Calculated properties

At the MACE-MPA-0 (machine-learned potential) level, TiBiSc2O6 in R32, #155 shows an energy of formation of -2.76 eV per atom.